Computed values

Li<sub>2</sub>MnV(PO<sub>4</sub>)<sub>2</sub>F<sub>2</sub> (P-1, #2) | hybrid DFT (HSE06) | calculated minimum direct band gap: 2.55 eV
Sr<sub>2</sub>MnCrN<sub>4</sub> (Pmmn, #59) | r²SCAN shifted to the HSE06 gap | refractive index in the long-wavelength limit: 2.94 | electronic dielectric constant: 8.67 | index of refraction at 589 nm: 3.58 | optical birefringence (λ → ∞): 0.380 | birefringence value (Δn) at λ = 589 nm: 0.905 | energy at which direct absorption first reaches 1 per micrometre: 1.68 eV